Computed values

LDA predicts that KAlSiO4 (I-4, #82) has an energy of formation of -3.16 eV per atom. As measured, KAlSiO4 (kalsilite, P63) has a formation enthalpy of -2114.5 kJ/mol (298 K).
vdW-DF3-opt2 gives CaYS2 (P4/mmm, #123) an energy of formation of -2.30 eV per atom.
vdW-DF3-opt2 gives CsYCdI6 (P312) (remark: doubtful: it relaxed to a cell whose proportions differ from the given one's by over 8%) an energy of formation of -1.46 eV per atom.
PET-MAD-S 1.6 (machine-learned potential) predicts that BeZn2S3 (Imm2, #44) has an energy of formation of -1.10 eV per atom.
HSE06 gives K2SrNi2S4 (C2/m) (remark: doubtful: it includes the strain energy of another functional's geometry) an energy of formation of -1.13 eV per atom.
PBEsol gives ZnZrO3 (R-3, #148) an energy of formation of -2.61 eV per atom.
LDA gives TiPdGe (P-62m) an energy of formation of -0.76 eV per atom.
vdW-DF2 gives PtPdCuSn (I-4m2, #119) an energy of formation of -0.23 eV per atom.
r2SCAN predicts that PdCoSi2 (P2_1, #4) has an energy of formation of -0.32 eV per atom.
PBEsol gives Rb3GaP2O8 (C2/m) an energy of formation of -2.22 eV per atom.
mBEEF gives BeInAlSe2S2 (C2, #5) an energy of formation of -0.92 eV per atom.
PET-OMat-S (machine-learned potential) predicts that CaHg2 (Imma) has an energy of formation of -0.45 eV per atom. Measurements on CaHg2 (phase not stated) find a formation enthalpy of -169 kJ/mol (298 K, Knudsen effusion mass spectrometry).
vdW-DF2 gives InSbGeTe4 (R3m, #160) an energy of formation of -0.16 eV per atom.
optPBE-vdW predicts that Cs5HBr3F (Cm, #8) has an energy of formation of -1.84 eV per atom.
LDA gives SbInSe2 (Cm, #8) (remark: doubtful: it includes the strain energy of another functional's geometry) an energy of formation of -0.23 eV per atom.
PBEsol gives CoPdNi4 (Cmmm, #65) an energy of formation of 0.04 eV per atom.
PBEsol predicts that Mo2PtRh (Pmm2) has an energy of formation of -0.31 eV per atom.
HSE06 predicts that KRhSe2 (R-3m, #166) has an energy of formation of -0.93 eV per atom.
r2SCAN predicts that SrSnSSe (P4/mmm, #123) has an energy of formation of -1.38 eV per atom.
r2SCAN gives NaCaLaH6 (P3) an energy of formation of -0.59 eV per atom.
r2SCAN+rVV10 predicts that MoRh2 (P6_3/mmc, #194) has an energy of formation of -0.05 eV per atom.
HSE06 gives LaSb2O4I (P4/mmm) an energy of formation of -1.87 eV per atom.
LDA predicts that Tl3BiS4 (I4/mmm, #139) has an energy of formation of -0.35 eV per atom.
HSE06 gives MgGa5O8 (F-43m, #216) an energy of formation of -1.93 eV per atom.
rVV10 gives ordered NI0.5Br0.5Cl (P-1, #2) an energy of formation of -0.29 eV per atom.
SevenNet-l3i5+D3(BJ) (machine-learned potential) gives ScZn3InO6 (R3m, #160) an energy of formation of -1.94 eV per atom.
r2SCAN gives In6N4PAs (P3m1, #156) an energy of formation of -0.02 eV per atom.
HSE06 gives W3Te5S (Cm) (remark: doubtful: it includes the strain energy of another functional's geometry) an energy of formation of -0.23 eV per atom.
PBEsol predicts that La3Y3MgIn2Al3 (Imm2, #44) has an energy of formation of -0.39 eV per atom.
SCAN+rVV10 predicts that Ba2AlTaO6 (P4/mmm, #123) has an energy of formation of -3.36 eV per atom.
LDA gives LaRh2GaGe (I4mm, #107) an energy of formation of -0.89 eV per atom.
r2SCAN gives MgZn4SeTe4 (R3m) an energy of formation of -0.69 eV per atom.